Formula, Case, Functional, Remark, Result
(530)[001] symmetric tilt CSL boundary (Σ = 17) in diamond-lattice Ge, -, r2SCAN, -, shortest Ge-Ge distance 2.40 Å
SiH2(NHtBu)2 adsorbed on bare Pt(111), "adsorbed as the whole molecule, 0.60 per square nanometre", r2SCAN+rVV10, "at best metastable, as a reacted form is lower in r2SCAN+rVV10", shortest bond from adsorbate H to surface Pt 2.04 Å; largest change in C-H bond length on adsorption 0.034 Å; largest change in Si-N bond length on adsorption 0.011 Å